Task: estimate the DFT-r2SCAN result for InP (space group F-43m) doped with 6.1×10²⁰ cm⁻³ Ti occupying 3.12% of the In sublattice (periodic array of neutral dopants, at the undoped r2SCAN+rVV10 lattice, site symmetry -42m, no spin-orbit coupling) (remark: not checked against measurements; another form is close in energy, and other methods may prefer it).
Answer: shift of the valence band edge on doping (aligned at the host's cores) -0.091 eV, spectral weight kept by the valence band edge 91 %, share of the valence band edge on Ti 3.1 %, spin splitting of the valence band edge (minority minus majority) 0.012 eV, shift of the conduction band edge on doping (aligned at the host's cores) 0.065 eV and spectral weight kept by the conduction band edge 97 %

Task: estimate the LAK on r2SCAN geometries result for Zn₂SnO₄ (P₄₁₂₂) with Cl at 1.56% of the O positions and a dopant density of 7.7×10^20 cm^-3 (periodic array of neutral dopants, site beside 3 Zn and 1 Sn, at the undoped r2SCAN lattice, no spin-orbit coupling) (remark: not checked against measurements).
Answer: shift of the valence band edge on doping (aligned at the host's cores) -0.026 eV, spectral weight kept by the valence band edge 96 %, share of the valence band edge on Cl 0.2 %, shift of the conduction band edge on doping (aligned at the host's cores) -0.001 eV, spectral weight kept by the conduction band edge 99 % and share of the conduction band edge on Cl 0.8 %

Q: What does HSE06 on r2SCAN geometries give for cubic SrTiO3 (Pm-3m) with Si on 12.5% of the Ti sites (2.1×10²¹ cm⁻³) (periodic array of neutral dopants, at the undoped r2SCAN lattice, no spin-orbit coupling) (remark: not checked against measurements)?
A: The shift of the valence band edge on doping (aligned at the host's cores) is 0.119 eV, the spectral weight kept by the valence band edge is 99 %, the share of the valence band edge on Si is 0.0 %, the shift of the conduction band edge on doping (aligned at the host's cores) is 0.052 eV, the spectral weight kept by the conduction band edge is 76 % and the share of the conduction band edge on Si is 0.0 %.

Q: What does LAK on r2SCAN geometries give for diamond (Fd-3m) with Te on 1.56% of the C sites (2.8×10²¹ cm⁻³) (periodic array of neutral dopants, at the undoped r2SCAN lattice, site symmetry 3m, no spin-orbit coupling) (remark: not checked against measurements; another form is close in energy, and other methods may prefer it)?
A: The shift of the valence band edge on doping (aligned at the host's cores) is 0.120 eV, the spectral weight kept by the valence band edge is 89 % and the share of the valence band edge on Te is 6.2 %.

Task: estimate the TASK on r2SCAN+rVV10 geometries result for hexagonal 2H-WSe₂ (P63/mmc) with W sites 4.17% occupied by Mo (6.7×10²⁰ dopants/cm³) (bulk layered crystal, periodic array of neutral dopants, at the undoped r2SCAN+rVV10 lattice, no spin-orbit coupling) (remark: not checked against measurements).
Answer: shift of the valence band edge on doping (aligned at the host's cores) -0.004 eV, spectral weight kept by the valence band edge 100 %, share of the valence band edge on Mo 4.1 %, shift of the conduction band edge on doping (aligned at the host's cores) -0.013 eV, spectral weight kept by the conduction band edge 98 % and share of the conduction band edge on Mo 11 %

Task: estimate the r2SCAN on r2SCAN+rVV10 geometries result for germanium-doped γ-InSe, R3m, with Ge substituting for 3.12% of the In atoms (5.3×10²⁰ /cm³) (bulk layered crystal, periodic array of neutral dopants, site beside 3 Se and 1 In (in its layer's upper half, along z), at the undoped r2SCAN+rVV10 lattice, site symmetry 3m, no spin-orbit coupling) (remark: not checked against measurements; another form is close in energy, and other methods may prefer it; its carriers are neither clearly free nor bound).
Answer: shift of the valence band edge on doping (aligned at the host's cores) -0.017 eV, spectral weight kept by the valence band edge 99 %, share of the valence band edge on Ge 0.5 % and spin splitting of the valence band edge (minority minus majority) 0.011 eV

Q: What does HSE06 on r2SCAN geometries give for GaAlAs₂ (P-4m2) doped with silicon to 6.8×10²⁰ cm⁻³ (3.12% of the arsenic sites) (ordered alloy, periodic array of neutral dopants, at the undoped r2SCAN lattice, no spin-orbit coupling) (remark: not checked against measurements)?
A: The shift of the valence band edge on doping (aligned at the host's cores) is 0.147 eV, the spectral weight kept by the valence band edge is 94 %, the share of the valence band edge on Si is 5.1 %, the shift of the conduction band edge on doping (aligned at the host's cores) is 0.053 eV, the spectral weight kept by the conduction band edge is 96 % and the share of the conduction band edge on Si is 0.4 %.

Task: estimate the HSE06 on r2SCAN geometries result for cubic SrTiO₃ (Pm-3m) doped with Mo on 12.5% of the Ti sites (2.1×10²¹ cm⁻³) (periodic array of neutral dopants, at the undoped r2SCAN lattice, no spin-orbit coupling) (remark: not checked against measurements; its carriers are neither clearly free nor bound).
Answer: shift of the valence band edge on doping (aligned at the host's cores) -0.088 eV, spectral weight kept by the valence band edge 100 % and share of the valence band edge on Mo 0.0 %

Task: estimate the LAK on r2SCAN geometries result for c-Ge (Fd-3m) at a substitutional Se doping level of 6.8×10²⁰ cm⁻³ (atomic fraction 1.56%) (periodic array of neutral dopants, at the undoped r2SCAN lattice, no spin-orbit coupling, conduction band edge taken at L) (remark: not checked against measurements; its carriers are neither clearly free nor bound).
Answer: shift of the valence band edge on doping (aligned at the host's cores) -0.101 eV, spectral weight kept by the valence band edge 96 %, share of the valence band edge on Se 1.8 %, shift of the conduction band edge on doping (aligned at the host's cores) -0.123 eV, spectral weight kept by the conduction band edge 93 % and share of the conduction band edge on Se 2.0 %

Task: estimate the TASK on r2SCAN geometries result for InSb (space group F-43m) doped with 4.5×10²⁰ cm⁻³ P occupying 3.12% of the Sb sublattice (periodic array of neutral dopants, at the undoped r2SCAN+rVV10 lattice, no spin-orbit coupling) (remark: not checked against measurements).
Answer: shift of the valence band edge on doping (aligned at the host's cores) -0.027 eV, spectral weight kept by the valence band edge 98 %, share of the valence band edge on P 1.1 %, shift of the conduction band edge on doping (aligned at the host's cores) -0.085 eV, spectral weight kept by the conduction band edge 97 % and share of the conduction band edge on P 2.2 %

Q: What does LAK on r2SCAN geometries give for Cd-doped SiGe (F-43m, 6.25% of Ge sites substituted, 1.5×10²¹ cm⁻³) (ordered alloy, periodic array of neutral dopants, at the undoped r2SCAN lattice, no spin-orbit coupling) (remark: not checked against measurements)?
A: The shift of the valence band edge on doping (aligned at the host's cores) is 0.540 eV, the spectral weight kept by the valence band edge is 71 %, the share of the valence band edge on Cd is 12 %, the shift of the conduction band edge on doping (aligned at the host's cores) is 0.174 eV, the spectral weight kept by the conduction band edge is 95 % and the share of the conduction band edge on Cd is 2.6 %.

Q: What does LAK on r2SCAN geometries give for wz-CdS (P6_3mc) with Br substituting on 6.25% of the S sites, 1.2×10²¹ cm⁻³ (periodic array of neutral dopants, at the undoped r2SCAN+rVV10 lattice, no spin-orbit coupling) (remark: not checked against measurements)?
A: The shift of the valence band edge on doping (aligned at the host's cores) is -0.041 eV, the spectral weight kept by the valence band edge is 87 %, the share of the valence band edge on Br is 0.4 %, the shift of the conduction band edge on doping (aligned at the host's cores) is -0.100 eV, the spectral weight kept by the conduction band edge is 99 % and the share of the conduction band edge on Br is 1.9 %.

Q: What does HSE06 on r2SCAN geometries give for α-Ga₂O₃:In (R-3c) with In_Ga on 6.25% of Ga sites, 2.6×10²¹ cm⁻³ (periodic array of neutral dopants, at the undoped r2SCAN lattice, no spin-orbit coupling) (remark: not checked against measurements)?
A: The shift of the valence band edge on doping (aligned at the host's cores) is -0.014 eV, the spectral weight kept by the valence band edge is 97 %, the share of the valence band edge on In is 2.2 %, the shift of the conduction band edge on doping (aligned at the host's cores) is 0.007 eV, the spectral weight kept by the conduction band edge is 99 % and the share of the conduction band edge on In is 5.1 %.

Task: estimate the HSE06 on r2SCAN geometries result for β-Ga₂O₃ (C2/m) with substitutional Re_Ga at a concentration of 3.2×10²¹ cm⁻³ (8.33% of Ga sites) (periodic array of neutral dopants, site beside 6 O, at the undoped r2SCAN lattice, no spin-orbit coupling) (remark: not checked against measurements).
Answer: shift of the valence band edge on doping (aligned at the host's cores) -0.082 eV, spectral weight kept by the valence band edge 96 %, share of the valence band edge on Re 0.3 %, spin splitting of the valence band edge (minority minus majority) 0.069 eV, shift of the conduction band edge on doping (aligned at the host's cores) 0.229 eV and spectral weight kept by the conduction band edge 85 %

Task: estimate the LAK on r2SCAN geometries result for Y-doped InGaZnO₄ (R3m, 6.25% of Zn sites, 7.7×10²⁰ cm⁻³) (crystal with Ga and Zn in separate layers, periodic array of neutral dopants, at the undoped r2SCAN lattice, no spin-orbit coupling) (remark: not checked against measurements).
Answer: shift of the valence band edge on doping (aligned at the host's cores) -0.080 eV, spectral weight kept by the valence band edge 87 %, share of the valence band edge on Y 0.3 %, shift of the conduction band edge on doping (aligned at the host's cores) 0.013 eV, spectral weight kept by the conduction band edge 98 % and share of the conduction band edge on Y 0.8 %

Task: estimate the LAK on r2SCAN geometries result for AlN (P63mc) with Pb on 2.78% of the Al sites (1.3×10²¹ cm⁻³) (periodic array of neutral dopants, at the undoped r2SCAN lattice, no spin-orbit coupling) (remark: not checked against measurements).
Answer: shift of the valence band edge on doping (aligned at the host's cores) 0.006 eV, spectral weight kept by the valence band edge 82 %, share of the valence band edge on Pb 1.9 % and spin splitting of the valence band edge (minority minus majority) 0.067 eV